Simulation summary

HSEsol predicts that TaNb3As4Se4 in C2 (pressure: 2.5 GPa) has a theoretical VBM–CBM gap of 0.0 eV.

HSE06 hybrid DFT gives ZrCo2As2 in P-3m1 (in the unit cell of ZrCo2P2) a theoretical VBM–CBM gap of 0.0 eV.